Calculated properties

Calculations on a neutral gallium vacancy (V_Ga) in CsGaBiH (P3m1) (36-atom cell) with DFT (r2SCAN) yield a mean outward NN displacement Δr around the defect of -1.338 Å and a greatest distance moved by any host atom of 1.895 Å.

With DFT (r2SCAN), we obtain for a neutral barium vacancy (V_Ba) (14-fold site) in Ba₂Ca₂PBiO (I4mm) (35-atom cell) a mean outward NN displacement Δr around the defect of 0.311 Å and a greatest distance moved by any host atom of 0.370 Å.

Calculations on a neutral sulfur vacancy (V_S) (site 5 of 5) in W₂Sn₂S₇Se (Cm) (36-atom cell) with DFT (r2SCAN) yield a mean outward NN displacement Δr around the defect of 0.252 Å and a greatest distance moved by any host atom of 0.358 Å.

Calculations on a neutral Zr vacancy in ZrGaAl2 (P4/mmm) (32-atom cell) with DFT (r2SCAN) yield a mean outward NN displacement Δr around the defect of -0.102 Å and a greatest distance moved by any host atom of 0.107 Å.

Calculations on a neutral calcium-on-lanthanum antisite (Ca_La) (site 1 of 2) in CaLa₃Te₄ (Cmmm) (32-atom cell) with DFT (r2SCAN) yield a mean outward NN displacement Δr around the defect of -0.068 Å and a greatest distance moved by any host atom of 0.077 Å.

With DFT (r2SCAN), we obtain for a neutral Zn-on-La antisite (14-fold site) in Mg3La4Zn (P4/mmm) (32-atom cell) a mean outward NN displacement Δr around the defect of -0.217 Å and a greatest distance moved by any host atom of 0.461 Å.

Calculations on a neutral Y vacancy (6-fold site) in Y4GaN3 (P63/mmc) (48-atom cell) with DFT (r2SCAN) yield a mean outward NN displacement Δr around the defect of 0.210 Å and a greatest distance moved by any host atom of 0.218 Å.

Calculations on a neutral oxygen vacancy (V_O) (next to 1 Ge) in Mg₂Sn₂GeO₈ (C2/m) (26-atom cell) with hybrid DFT (HSE06) yield a mean outward NN displacement Δr around the defect of -0.136 Å and a greatest distance moved by any host atom of 0.147 Å.

With DFT (r2SCAN), we obtain for a neutral gold vacancy (V_Au) (next to 2 Au and 10 Cu) in Au₅Cu₇ (C2/m) (36-atom cell) a mean outward NN displacement Δr around the defect of -0.133 Å and a greatest distance moved by any host atom of 0.674 Å.

With hybrid DFT (HSE06), we obtain for a neutral gallium-on-aluminum antisite (Ga_Al) (site 3 of 3) in In₃GaAl₃N₇ (Cm) (42-atom cell) a mean outward NN displacement Δr around the defect of 0.052 Å and a greatest distance moved by any host atom of 0.053 Å.

Calculations on a neutral iridium-on-tungsten antisite (Ir_W) in WIr₃ (Pm3̄m) (32-atom cell) with DFT (r2SCAN) yield a mean outward NN displacement Δr around the defect of 0.019 Å and a greatest distance moved by any host atom of 0.019 Å.

Calculations on a neutral copper vacancy (V_Cu) (6-fold site) in Cu₂ZnO₄ (R3m) (28-atom cell) with DFT (r2SCAN) yield a mean outward NN displacement Δr around the defect of 0.152 Å and a greatest distance moved by any host atom of 0.261 Å.